Calculated properties

Compound  Symmetry  System  Method  Remark  Result
MgCdZn2O4  I-4m2  -  r2SCAN  -  electron effective mass 0.23 m0
Nb3Si2  P4/mbm  Pb-for-Si substitution (Pb_Si), 1 of 12 replaced  PBEsol  -  density of states within about 0.4 eV of the Fermi energy 0.591 states/eV per atom
SnAuZr6  Pm-3  Cd-for-Sn substitution (Cd_Sn), 1 of 4 replaced  r2SCAN  -  substitutional energy 1.32 eV
ordered Ge0.6Si0.4  I-4m2  neutral Si monovacancy (V_Si) (site 2 of 2), 30-atom simulation cell, Si-rich chemical potentials  LDA  doubtful: it includes the strain energy of another functional's geometry  E_form 2.98 eV
AlGaCuHf  Pmmm  Au-for-Ga substitution (Au_Ga), 1 of 8 replaced  rev-vdW-DF2  -  density of states within about 0.4 eV of the Fermi energy 0.401 states/eV per atom
MoW5  C2/m  -  PET-OMat-S (machine-learned potential)  -  formation enthalpy 0.00 eV per atom
Hf2Sc2N3  C2/m  (110) surface plane, d_slab = 9.1 Å  LDA  doubtful: it includes the strain energy of another functional's geometry  surface energy 2.93 J/m²
SnPt2LaP  P4/nmm  -  PBEsol  -  formation enthalpy -1.01 eV per atom
ordered Rb0.5K0.5C  Pnma  (010) surface plane, d_slab = 11.4 Å  HSE06  -  mean nearest-neighbour (NN) spacing 2.101 Å; film thickness measured between the outermost atomic centers 8.863 Å; min. internuclear distance 1.256 Å
NiMg5  P4/mmm  (110) surface plane, d_slab = 8.8 Å  HSE06  -  density of states within about 0.2 eV of the Fermi energy 0.432 states/eV per atom
LaN2  I4/mmm  neutral N monovacancy (V_N), 24-atom simulation cell, La-rich chemical potentials  PET-OMat-S (machine-learned potential)  -  E_form -1.50 eV
MoTiC  I4_1md  (110) surface plane, d_slab = 4.5 Å  PBEsol  -  density of states within about 0.2 eV of the Fermi energy 0.735 states/eV per atom
ZrTi4Ir  C2/m  (100) surface, 4.0 Å film  BEEF-vdW  doubtful: it includes the strain energy of another functional's geometry  surface energy 2.23 J/m²
ordered Sb2Se0.5Te2.5  R3m  -  LDA  doubtful: it includes the strain energy of another functional's geometry  formation enthalpy -0.12 eV per atom
TlNaO2  I4_1/amd  -  WC  doubtful: it includes the strain energy of another functional's geometry  formation enthalpy -1.15 eV per atom
PtIrSc2  P4/mmm  -  MACE-MPA-0 (machine-learned potential)  -  lowest ω_opt(Γ) (< 0 if imaginary) 80.78 cm⁻¹
ordered Ga0.8Al0.2P0.6As0.4  F222  -  SG4  -  electron effective mass 0.31 m0
AuPd5As  P4/mmm  Zn-for-Pd substitution (Zn_Pd) (11-fold site), 1 of 20 replaced  PBEsol  -  density of states within about 0.4 eV of the Fermi energy 0.492 states/eV per atom
Ba2Ca2SbBiS  I4mm  (100) surface plane, d_slab = 5.2 Å  r2SCAN  -  mean nearest-neighbour (NN) spacing 3.035 Å; film thickness measured between the outermost atomic centers 4.085 Å; min. internuclear distance 2.687 Å
Al2AgTi  I-4m2  (100) surface plane, d_slab = 3.9 Å  PBEsol+SOC  -  WF 3.98 eV
Ni3Fr2S4  Fmmm  neutral Ni monovacancy (V_Ni) (site 1 of 2), 36 atoms per supercell  r2SCAN  -  net magnetic moment of the simulation cell (spin only) 2 Bohr magnetons; max. atomic spin moment ms 0.227 Bohr magnetons
VCu2Se4  P-42m  -  HSE06+D3(BJ)  -  computed E_gap 0.00 eV
ZnCdMgTe3  -  film with its surfaces parallel to the (010) planes, thickness t ≈ 9 Å (ordered-cell indices), Se substitution at the outermost Te sites  HISS  -  electron affinity χ 3.56 eV
chalcopyrite silver aluminum diselenide  -  Zr-for-Al substitution (Zr_Al), 1 of 10 replaced  PBEsol  -  net magnetic moment of the simulation cell (spin only) 0.926 Bohr magnetons; max. atomic spin moment ms 0.494 Bohr magnetons